First-principles data

crystal & symmetry & case & functional & remark & result \\
\hline
monoclinic ZrO2 & P21/c & Ge on Zr's site next to Ta on Zr's site, charge 0, spin 1/2, about C1 symmetry, nucleus: O with 1 Ge at 1.84 Å and 2 Zr at 2.07 to 2.17 Å, 1.84 Å from the atom with the most spin & PBEsol on HSE06 geometries & this charge is never the stable one & isotropic ¹⁷O HFCC -46.1 MHz; ¹⁷O anisotropic HFCC A$_{aniso}$ (A∥ = A$_{iso}$ + 2A_aniso) -13.2 MHz; ¹⁷O nuclear quadrupole coupling e²Qq/h -3.65 MHz; site spin magnetisation (Voronoi-cell integration) 0.082 electrons \\
bixbyite In$_{2}$O$_{3}$ & - & Al–Mg defect pair ($\mathrm{Al_{In}}$–$\mathrm{Mg_{In}}$), charge 0, spin 1/2, on the In site with 6 O at a mean 2.18 Å and the In site with 6 O at a mean 2.19 Å, about C1 symmetry, nucleus: O with 1 Al at 1.93 Å, 2 In at 2.25 to 2.26 Å and 1 Mg at 2.28 Å, 2.54 Å from the atom with the most spin & r2SCAN on HSE06 geometries & a lower, rearranged state exists; in a test radical the isotropic part was over 25% off the all-electron value & isotropic ¹⁷O HFCC -30.1 MHz; ¹⁷O anisotropic HFCC A$_{aniso}$ (A∥ = A$_{iso}$ + 2A_aniso) -28.5 MHz \\
HfO2 & Pca21 & Mg on Hf's site next to Ta on Hf's site, charge -2, spin 1/2, about C1 symmetry, nucleus: O with 1 Ta at 2.03 Å and 2 Hf at 2.11 to 2.15 Å, 2.03 Å from the atom with the most spin & PBEsol on HSE06 geometries & the electron may be partly the host's own & isotropic ¹⁷O HFCC 4.01 MHz; ¹⁷O anisotropic HFCC A$_{aniso}$ (A∥ = A$_{iso}$ + 2A_aniso) -3.80 MHz; ¹⁷O nuclear quadrupole coupling e²Qq/h 2.17 MHz; site spin magnetisation (Voronoi-cell integration) 0.044 electrons \\
ordered Hf$_{0.5}$Zr$_{0.5}$O$_{2}$ & Pc & F–W defect pair ($\mathrm{F_{O}}$–$\mathrm{W_{Hf}}$), polar orthorhombic phase, Hf and Zr in alternate (001) planes, charge +1, spin 1, on the O site with 2 Hf and 1 Zr at a mean 2.11 Å, about C1 symmetry, nucleus: O with 1 W at 2.06 Å, 1 Hf at 2.15 Å and 2 Zr at 2.18 to 2.29 Å, 2.06 Å from the atom with the most spin & DD-PBE0 on HSE06 geometries & - & isotropic ¹⁷O HFCC 0.70 MHz; ¹⁷O anisotropic HFCC A$_{aniso}$ (A∥ = A$_{iso}$ + 2A_aniso) -2.64 MHz; ¹⁷O nuclear quadrupole coupling e²Qq/h -1.69 MHz; site spin magnetisation (Voronoi-cell integration) 0.059 electrons \\
alpha-Al$_{2}$O$_{3}$ & - & Re substitutional on Al ($\mathrm{Re_{Al}}$), charge +1, spin 3/2, about C3 symmetry, nucleus: O with 3 Al at 1.86 to 2.01 Å and 1 Re at 1.98 Å, 1.98 Å from the atom with the most spin, mean of 3 alike & HSE06 & - & isotropic ¹⁷O HFCC -1.72 MHz; ¹⁷O anisotropic HFCC A$_{aniso}$ (A∥ = A$_{iso}$ + 2A_aniso) 3.29 MHz; site spin magnetisation (Voronoi-cell integration) 0.129 electrons; PAW-sphere s spin population of the atom 0.001 electrons; atomic p spin population ρ$_{p}$ (PAW sphere) 0.058 electrons \\